Simulation summary

We ran PBEsol ΔSCF on r2SCAN+rVV10 geometries on a C atom (bonded to O and Co, and to Cu of the surface; one of 4 alike) of intact adsorbed dicobalt hexacarbonyl tert-butylacetylene on bare Cu(111) (coverage 0.67 per nm²) (remark: its lab check passed, but had no case like this; partly dissociated, with a bond stretched by over 18%) and found that its binding energy of the C 1s photoemission line (zero at the Fermi level, calibrated using one measured line) is 286.01 eV.

We ran r2SCAN ΔSCF on r2SCAN+rVV10 geometries on a C atom (bonded to H and 2 C, and to Si of the surface) of intact adsorbed Ru(EtCp)2 on buckled-dimer Si0.5Ge0.5(100)p(2×2) surface without adsorbates (coverage 0.82 × 10¹⁴ cm⁻²) (remark: its lab check passed, but had no case like this; one random arrangement of the alloy; partly dissociated, with a bond stretched by over 18%) and found that its C 1s core ionization energy (relative to the vacuum level of the surface with no adsorbate, calibrated using one experimental peak) is 289.34 eV.

When a C atom (in C2H5; bonded to 3 H and C) of reacted GaEt3 (split into C4H10Ga (on Ge) and C2H5 (on Ge)) on adsorbate-free Ge(100) with buckled Ge-Ge dimers in a p(2×2) arrangement (coverage 0.78 × 10¹⁴ cm⁻²) is calculated with r2SCAN ΔSCF on r2SCAN+rVV10 geometries (remark: its lab check passed, but had no case like this; other products may be lower), the C 1s core ionization energy (relative to the vacuum level of the surface with no adsorbate, calibrated using one experimental peak) is 289.38 eV.

We ran PBEsol ΔSCF on r2SCAN+rVV10 geometries on a C atom (in C2H5; bonded to 3 H and C, and to Ta of the surface) of reacted GaEt3 (split into C2H5Ga (on Ta), C2H5 (on Ta), C2H4 (on Ta) and H (on Ta)) on bare (110)-oriented tantalum surface (coverage 0.81 × 10¹⁴ cm⁻²) (remark: its lab check passed, but had no case like this; other products may be lower) and found that its binding energy of the C 1s photoemission line (zero at the Fermi level, calibrated using one measured line) is 285.22 eV.

We ran r2SCAN ΔSCF on r2SCAN+rVV10 geometries on a C atom (bonded to O and Co, and to O of the surface) of intact adsorbed Co(CO)3(NO) on monoclinic HfO2(-111) hydroxylated to 2.3 bridged and 2.3 terminal OH groups/nm² (coverage 0.76 × 10¹⁴ cm⁻²) (remark: its lab check passed, but had no case like this; a bond of the surface opens; less sure, as electrons probably drifted into a level that the hole pulls down) and found that its C 1s core ionization energy (relative to the vacuum level of the surface with no adsorbate, calibrated using one experimental peak) is 292.41 eV.

When a C atom (in a molecule with no bond to the surface; bonded to 3 H and C) of intact adsorbed SiMe3(OEt) on hydroxylated α-Al2O3(0001), with 15.3 bridging OH per nm² (coverage 0.73 per nm²) is calculated with PBEsol ΔSCF on r2SCAN+rVV10 geometries (remark: its lab check passed, but had no case like this), the C 1s core ionization energy (relative to the vacuum level of the surface with no adsorbate, calibrated using one experimental peak) is 289.67 eV.

We ran RPBE ΔSCF on r2SCAN+rVV10 geometries on a C atom (bonded to H and 2 C, and to Ir of the surface; C-C 1.44 to 1.48 Å, C-surface Ir 2.21 Å) of intact adsorbed (1,3-cyclohexadiene)(methylcyclopentadienyl)iridium on bare (111)-oriented iridium surface (coverage 0.98 × 10¹⁴ cm⁻²) (remark: its lab check passed, but had no case like this; partly dissociated, with a bond stretched by over 18%) and found that its binding energy of the C 1s photoemission line (zero at the Fermi level, calibrated using one measured line) is 284.15 eV.

We ran r2SCAN ΔSCF on r2SCAN+rVV10 geometries on a C atom (bonded to 3 H and C; 1.8 Å above the adsorbate-free surface's top heavy atom; one of 2 alike) of intact adsorbed GaEt3 on Si3N4(0001) (β phase, OH: 6.0 nm⁻², NH: 6.0 nm⁻²) (coverage 0.67 × 10¹⁴ cm⁻²) (remark: its lab check passed, but had no case like this; the surface is metastable, as it has a lower form) and found that its C 1s core ionization energy (relative to the vacuum level of the surface with no adsorbate, calibrated using one experimental peak) is 289.53 eV.

When a C atom (bonded to N and 2 C; C-N 1.37 Å, C-C 1.40 to 1.41 Å) of intact adsorbed benzotriazole on hydroxylated (-111) surface of monoclinic ZrO2 with 4.5 bridging OH groups per nm² (coverage 0.75 × 10¹⁴ cm⁻²) is calculated with HSE06 ΔSCF on r2SCAN+rVV10 geometries (remark: its lab check passed, but had no case like this; at best metastable, as a reacted form is lower; a bond of the surface opens), the C 1s core ionization energy (relative to the vacuum level of the surface with no adsorbate, calibrated using one experimental peak) is 290.64 eV.

When a C atom (bonded to 3 H and Al) of intact adsorbed AlHMe2 on bare (110)-oriented molybdenum surface (coverage 0.89 × 10¹⁴ cm⁻²) is calculated with PBEsol ΔSCF on r2SCAN+rVV10 geometries (remark: its lab check passed, but had no case like this; partly dissociated, with a bond stretched by over 18%; at best metastable, as a reacted form is lower), the binding energy of the C 1s photoemission line (zero at the Fermi level, calibrated using one measured line) is 283.57 eV.

We ran HSE06 ΔSCF on r2SCAN+rVV10 geometries on a C atom (bonded to 2 H and 2 C; one of 2 alike) of intact adsorbed BuNH2 on OH-terminated anatase TiO2(001) (4.7 terminal OH nm⁻²) (coverage 0.78 × 10¹⁴ cm⁻²) (remark: the real surface's full reconstruction is left out; at best metastable, as a reacted form is lower) and found that its C 1s core ionization energy (relative to the vacuum level of the surface with no adsorbate, calibrated using one experimental peak) is 290.50 eV.

When a C atom (in C2H6GaO; bonded to 3 H and O) of the adsorbed product of the step O-GaMe2* + N2O → O-GaMe(OMe)* + N2 (earlier: GaMe3 binds at O-H and loses Me as CH4) on hydroxylated β-Ga2O3(010), with 5.8 terminal OH and 5.8 bridging OH per nm² (coverage 0.73 per nm²) is calculated with r2SCAN ΔSCF on r2SCAN+rVV10 geometries (remark: its lab check passed, but had no case like this; the product may have lower forms), the C 1s core ionization energy (relative to the vacuum level of the surface with no adsorbate, calibrated using one experimental peak) is 291.35 eV.

When a C atom (in C8H13Pt; bonded to 3 C and Pt) of the adsorbed product of the step Pt(MeCp)Me3 → Pt(MeCp)Me2* + Me* on bare (111)-oriented aluminum surface (coverage 0.91 × 10¹⁴ cm⁻²) is calculated with r2SCAN ΔSCF on r2SCAN+rVV10 geometries (remark: its lab check passed, but had no case like this; the product may have lower forms; a charge-transfer final state, so the main line may lie higher), the binding energy of the C 1s photoemission line (zero at the Fermi level, calibrated using one measured line) is 284.99 eV.

When a C atom (in a molecule with no bond to the surface; bonded to H and 2 C; one of 5 alike) of intact adsorbed PhSH on H/Ru(0001) (1 ML, fcc hollow) (coverage 0.99 × 10¹⁴ cm⁻²) is calculated with PBEsol ΔSCF on r2SCAN+rVV10 geometries (remark: its lab check passed, but had no case like this; a charge-transfer final state, so the main line may lie higher), the binding energy of the C 1s photoemission line (zero at the Fermi level, calibrated using one measured line) is 284.27 eV.

We ran r2SCAN ΔSCF on r2SCAN+rVV10 geometries on a C atom (bonded to H, 2 C and Ru; one of 9 alike) of intact adsorbed (benzene)(1,3-cyclohexadiene)ruthenium on dehydrated amorphous SiO2 with strained, exposed Si sites and 1.4 free OH/nm² (coverage 0.69 × 10¹⁴ cm⁻²) (remark: its lab check passed, but had no case like this; one small patch, and a learned potential made the glass; the surface is metastable, as it has a lower form) and found that its C 1s core ionization energy (relative to the vacuum level of the surface with no adsorbate, calibrated using one experimental peak) is 292.17 eV.

When a C atom (bonded to 3 H and N; one of 3 alike) of intact adsorbed NMe3 on uncovered, distorted (100) face of TaN in its cubic phase (coverage 0.65 × 10¹⁴ cm⁻²) is calculated with PBEsol ΔSCF on r2SCAN+rVV10 geometries (remark: its lab check passed, but had no case like this; the thin slab distorts; the surface is metastable, as it has a lower form; the slab is probably too thin, so it may be 0.4 eV off; the hole is probably overscreened in this small cell), the binding energy of the C 1s photoemission line (zero at the Fermi level, calibrated using one measured line) is 286.62 eV.